Simulation summary

4H-carborundum, defect pair of a vacancy on the Si sublattice and B on the C site by HSE06 hybrid DFT (remark: B_C–v_Si can rearrange into a lower defect; another spin is within 0.1 eV) => total magnetic moment in charge state +3 0 μB
α-quartz silicon dioxide (space group P3<sub>2</sub>21, #154), defect pair of C on the Si site and As on the Si site by HSE06 hybrid DFT (remark: the host may rearrange around As_Si–C_Si(-1)) => total magnetic moment in charge state -1 0 μB
beta-gallia, defect pair of S on the O site and C on the O site by HSE06 hybrid DFT (remark: C_O–S_O(+4) may not be converged; the host may rearrange around C_O–S_O(+4)) => total magnetic moment in charge state +4 0 μB
InGaZnO<sub>4</sub> (indium gallium zinc oxide) (space group P2/m, #10), W on the In site, an ordered alloy by HSE06 hybrid DFT (remark: W_In(+3) may not be converged) => total magnetic moment in charge state +3 0 μB